Within r2SCAN meta-GGA, migration of the Ru interstitial in TiSi2 in #63 (a < c < b) is found to have a QTAIM charge of Ru in the ground-state configuration of -2.79 e, a Ru magnetic moment in the lowest-energy configuration of 0 Bohr magnetons, a defect-induced volume change upon relaxation, lowest-energy state of 25.2 Å³, a shortest Ru-Si distance in the lowest-energy state of 2.20 Å and a shortest Ru-Ti distance in the lowest-energy state of 2.79 Å.
an extra Ru atom in amorphous Sc2O3 (charge +2, mean over cells' lowest sites) was studied in r2SCAN meta-GGA (remark: a learned potential made the glass), where its Q_B(Ru) equals 1.02 e and its total magnetic moment equals 1 Bohr magnetons.
Ru diffusion by exchange with a vacancy in IrAl in #221 (starting from an Ru_Al–V_Al pair, whose minimum-energy arrangement puts Ru on the Ir sublattice) was studied in r2SCAN meta-GGA, where its QTAIM charge of Ru in the ground-state configuration equals -1.35 e, its Ru magnetic moment in the lowest-energy configuration equals 0 Bohr magnetons, its defect-induced volume change upon relaxation, lowest-energy state equals -4.1 Å³, its shortest Ru-Al distance in the lowest-energy state equals 2.53 Å and its shortest Ru-Ir distance in the lowest-energy state equals 2.57 Å.
Within r2SCAN meta-GGA, Ru replacing Os at the I_2 fault, (0001) plane, in Os in #194 is found to have a Bader charge on Ru at the site closest to the fault plane of 0.10 e, a nearest-neighbour distance of Ru at the site closest to the fault plane of 2.671 Å, a Bader charge of Ru far from the fault of 0.11 e, a d_NN(Ru) far from the fault of 2.673 Å and a relaxation volume Ω_rel in the bulk-like region distant from the fault of -0.5 Å³.
A Ru atom (bonded to 6 C, and to 4 Co of the surface) of intact adsorbed RuCp2 on bare Co(0001) slab (adsorption density 1.19 nm⁻²) was studied in r2SCAN on r2SCAN+rVV10 geometries (remark: partly dissociated, with a bond stretched by over 18%; at best metastable, as a reacted form is lower), where its net Bader charge of the ruthenium atom in the ground state equals 0.28 e, its Bader charge on core-ionised Ru, counting the hole's positive charge equals -0.03 e, its spin magnetic moment localised on the ruthenium site in the ground state (GS) equals 0.37 Bohr magnetons, its Ru local spin moment in the core-ionized state equals 0.35 Bohr magnetons and its ΔN_Bader of the adsorbate (core-hole state minus ground state, overestimates charge transfer) equals 1.14.
Within r2SCAN on r2SCAN+rVV10 geometries, a surface Ru atom (bonded to 9 Ru, and to O of the adsorbate; 1.2 Å below the adsorbate-free surface's top heavy atom) beside intact adsorbed SO2 on Ru(0001) with a quarter monolayer of atomic oxygen adsorbed at hcp hollows in a (2×2) arrangement (adsorption density 0.99 nm⁻²) is found to have a net Bader charge of the ruthenium atom in the ground state of 0.21 e and a Bader charge on core-ionised Ru, counting the hole's positive charge of -0.10 e.
A Ru atom (bonded to 6 C, and to 4 Mo of the surface) of intact adsorbed Ru(EtCp)2 on bare Mo(110) slab (adsorption density 0.89 nm⁻²) was studied in r2SCAN on r2SCAN+rVV10 geometries (remark: partly dissociated, with a bond stretched by over 18%), where its net Bader charge of the ruthenium atom in the ground state equals -0.04 e and its Bader charge on core-ionised Ru, counting the hole's positive charge equals -0.28 e.